Ge2S3 in Pnma / r2SCAN with spin–orbit coupling (remark: The undoped crystal's own electrons and holes change the coefficient by 10 μV/K or more up to 10¹⁹ per cm³ at 600 K and up to 10¹⁹ at 900 K, and the second set's often at heavier doping and lower temperature too. Those values, of which some even have their sign reversed, hang on the gap, and on giving electrons and holes the same relaxation time. r2SCAN usually makes a gap too narrow. HSE06 gives these bands a gap of 0.99 eV) / undoped a-axis Seebeck coefficient at 300 K 524 μV K⁻¹ / undoped a-axis Seebeck coefficient at 600 K 260 μV K⁻¹ / undoped a-axis Seebeck coefficient at 900 K 179 μV K⁻¹ / intrinsic b-axis thermopower at 300 K -597 μV K⁻¹ / intrinsic b-axis thermopower at 600 K -345 μV K⁻¹ / intrinsic b-axis thermopower at 900 K -246 μV K⁻¹
Sr2ZnBiP in P2_1/m, No. 11 / r2SCAN with spin–orbit coupling (remark: The undoped crystal's own electrons and holes change the coefficient by 10 μV/K or more up to 10¹⁸ per cm³ at 600 K and up to 10¹⁹ at 900 K, and the second set's often at heavier doping and lower temperature too. Those values hang on the gap, and on giving electrons and holes the same relaxation time. r2SCAN usually makes a gap too narrow. HSE06 gives these bands a gap of 0.68 eV) / thermoelectric power of the undoped crystal at 300 K 460 μV K⁻¹ / thermoelectric power of the undoped crystal at 600 K 235 μV K⁻¹ / thermoelectric power of the undoped crystal at 900 K 161 μV K⁻¹